r²SCAN predicts that AlSnF7 in #152 has a mass that the first step gives off as F2 of 6.8 %.
r2SCAN+rVV10 predicts that BiGaO3 in #8 has a density of 8.46 g/cm³, an energy above competing phases of 16 meV/atom and a cohesive energy of 4.53 eV/atom.
r2SCAN+U+rVV10 gives MnFe6In4AlO18 in Amm2 a volume of 11 Å³ per atom.
r2SCAN+rVV10 gives CdFe2S4 in #164 a net magnetic moment of 0.0 μB per atom.
HSE06 predicts that Lu6HgSnO12 in R3 has a formation energy of -3.0 eV per atom.
r2SCAN+rVV10 gives Sc2HfS5 in #12 a density of 4.05 g/cm³ and a cohesive energy of 5.85 eV/atom.
r2SCAN+U predicts that NiCr2ZrO6 in R3 has a density of 5.51 g/cm³ and an energy above competing phases of 60 meV/atom.
r2SCAN+U gives Na2Mn3O4 in P-3m1 a magnetisation with spins free to turn of 0.00 T and a net moment per magnetic atom with spins free to turn of 0.00 μB.